1. wurtzite AlN with 27.1% Sc on the cation sublattice, (0001) film, 0% biaxial strain, one Al35Sc13N48 SQS: PBEsol (remark: not checked against measurements) vL along c at constant D 8.90 km s⁻¹
2. Li-In co-doped wurtzite ZnO with 4.17% Li and 4.17% In on the cation sites, σ = 0, single SQS configuration, Zn44Li2In2O48: PBEsol (remark: not checked against measurements) vL along c at constant D 6.17 km s⁻¹
3. wurtzite GaN with La on 8.33% of the cation sites, (0001) film at 0% biaxial strain, one quasi-random Ga44La4N48 cell: r2SCAN (remark: not checked against measurements) vL along c at constant D 7.42 km s⁻¹
4. wurtzite-structure AlN, (0001) film, εxx = εyy = +2%: r2SCAN+rVV10 (remark: not checked against measurements) vL along c at constant D 10.72 km s⁻¹
5. wurtzite Al0.67Sc0.33N with 8.33% Ga on the cation sublattice, (0001) film, 0% biaxial strain, one Al28Sc16Ga4N48 SQS: r2SCAN (remark: not checked against measurements) vL along c at constant D 8.54 km s⁻¹
6. wurtzite GaN with B on 8.33% of the cation sites, (0001) film at -3% biaxial strain, one quasi-random Ga44B4N48 cell: LDA (remark: not checked against measurements) vL along c at constant D 8.66 km s⁻¹
7. Zn-Si co-doped wurtzite Al0.75Sc0.25N with 8.33% Zn and 8.33% Si on the cation sites, σ = 0, single SQS configuration, Al28Sc12Si4Zn4N48: r2SCAN vL along c at constant D 9.05 km s⁻¹
8. wurtzite Zn0.67Mg0.33O with uncompensated vacancies on 4.17% of the O sites, stress-free, one quasi-random Zn32Mg16O46 cell: r2SCAN (remark: not checked against measurements) vL along c at constant D 6.46 km s⁻¹
9. wurtzite Al0.83Sc0.17N with In on 8.33% of the cation sites, stress-free, one quasi-random Al36Sc8In4N48 cell: r2SCAN+rVV10 vL along c at constant D 9.20 km s⁻¹
10. Li-Hf co-doped wurtzite GaN with 8.33% Li and 16.7% Hf on the cation sites, σ = 0, single SQS configuration, Ga36Hf8Li4N48: r2SCAN (remark: not checked against measurements) vL along c at constant D 6.44 km s⁻¹
11. wurtzite GaN with Sr on 16.7% of the cation sites and Ge on 16.7% of the cation sites, stress-free, one quasi-random Ga32Sr8Ge8N48 cell: LDA (remark: not checked against measurements; linear only in small strains) vL along c at constant D 6.67 km s⁻¹
12. wurtzite GaN with Zn on 25% of the cation sites and Ti on 25% of the cation sites, stress-free, one quasi-random Ga24Zn12Ti12N48 cell: LDA (remark: not checked against measurements) vL along c at constant D 7.34 km s⁻¹
13. wurtzite Zn0.67Mg0.33O with 8.33% Sr on the cation sublattice, σ = 0, single SQS configuration, Zn28Mg16Sr4O48: LDA (remark: not checked against measurements) vL along c at constant D 6.47 km s⁻¹
14. wurtzite AlN with 33.3% La on the cation sublattice, (0001) film, -3% biaxial strain, one Al32La16N48 SQS: LDA (remark: not checked against measurements) vL along c at constant D 7.04 km s⁻¹
15. Ca-Ti co-doped wurtzite AlN with 16.7% Ca and 16.7% Ti on the cation sites, (0001) film, +2% biaxial strain, one Al32Ca8Ti8N48 SQS: LDA (remark: not checked against measurements) vL along c at constant D 8.29 km s⁻¹
16. wurtzite AlN with La on 8.33% of the cation sites, with the dopants confined to every second basal plane, stress-free, Al44La4N48 cell: r2SCAN vL along c at constant D 10.02 km s⁻¹
17. wurtzite AlN with Gd on 8.33% of the cation sites, stress-free, one quasi-random Al44Gd4N48 cell: r2SCAN vL along c at constant D 9.59 km s⁻¹
18. wurtzite Al0.75Sc0.25N with 8.33% Y on the cation sublattice, (0001) film, 0% biaxial strain, one Al32Sc12Y4N48 SQS: r2SCAN (remark: not checked against measurements) vL along c at constant D 8.71 km s⁻¹
19. wurtzite AlN:Si with 6.25% cation-site substitution and 2.08% of cation sites vacant for charge compensation, (0001) film, -2% biaxial strain, one Al44Si3N48 SQS: r2SCAN (remark: not checked against measurements) vL along c at constant D 11.53 km s⁻¹
20. wurtzite AlN alloyed with Sc at 25% of cation sites, with Sc filling contiguous (0001) planes in turn, variable-cell relaxation to zero stress, Al36Sc12N48 supercell: LDA vL along c at constant D 9.71 km s⁻¹
21. wurtzite GaN:Si with 18.8% cation-site substitution and 6.25% of cation sites vacant for charge compensation, σ = 0, single SQS configuration, Ga36Si9N48: r2SCAN+rVV10 (remark: not checked against measurements) vL along c at constant D 8.34 km s⁻¹
22. Ca-Ti co-doped wurtzite AlN with 8.33% Ca and 8.33% Ti on the cation sites, (0001) film, +1% biaxial strain, one Al40Ca4Ti4N48 SQS: LDA (remark: not checked against measurements) vL along c at constant D 9.45 km s⁻¹
23. wurtzite GaN with Zn on 16.7% of the cation sites and Ti on 16.7% of the cation sites, stress-free, one quasi-random Ga32Zn8Ti8N48 cell: LDA (remark: not checked against measurements) vL along c at constant D 7.54 km s⁻¹
24. Zn-Zr co-doped wurtzite AlN with 16.7% Zn and 16.7% Zr on the cation sites, (0001) film, -2% biaxial strain, one Al32Zn8Zr8N48 SQS: LDA (remark: not checked against measurements) vL along c at constant D 8.66 km s⁻¹
25. wurtzite Al0.75Sc0.25N with substitutional Mg (2.08% of cations) and substitutional O (2.08% of anions), σ = 0, single SQS configuration, Al35Sc12MgN47O: LDA vL along c at constant D 9.05 km s⁻¹
26. wurtzite AlN:Mg,Zr (12.5 cation% Mg, 12.5 cation% Zr, substituted only in every second basal plane), variable-cell relaxation to zero stress, Al36Mg6Zr6N48 supercell: PBEsol vL along c at constant D 9.08 km s⁻¹
27. wurtzite AlN with 16.7% Lu on the cation sublattice, (0001) film, +1% biaxial strain, one Al40Lu8N48 SQS: LDA (remark: not checked against measurements) vL along c at constant D 7.90 km s⁻¹
28. Be-Sn co-doped wurtzite GaN with 4.17% Be and 4.17% Sn on the cation sites, σ = 0, single SQS configuration, Ga44Be2Sn2N48: r2SCAN (remark: not checked against measurements) vL along c at constant D 8.07 km s⁻¹
29. wurtzite GaN with 16.7% In on the cation sublattice, (0001) film, +1% biaxial strain, one Ga40In8N48 SQS: LDA (remark: not checked against measurements) vL along c at constant D 7.48 km s⁻¹
30. Mg-Ta co-doped wurtzite AlN with 25% Mg and 12.5% Ta on the cation sites, σ = 0, single SQS configuration, Al30Mg12Ta6N48: r2SCAN vL along c at constant D 7.93 km s⁻¹
31. wurtzite ZnO with 16.7% Mg on the cation sublattice, (0001) film, +1% biaxial strain, one Zn40Mg8O48 SQS: r2SCAN (remark: not checked against measurements) vL along c at constant D 6.43 km s⁻¹
32. Mg-V co-doped wurtzite AlN with 33.3% Mg and 16.7% V on the cation sites, σ = 0, single SQS configuration, Al24Mg16V8N48: r2SCAN vL along c at constant D 8.49 km s⁻¹